Simulation summary

compound & space group & functional & average volume per atom [Å3/atom] \\
\hline
Cs2Sc6Se6S3 & P-31m & r²SCAN+rVV10 & 25.6 \\
NaCu3Zn2Sn2Se8 & P-4 & r²SCAN+rVV10 & 24.0 \\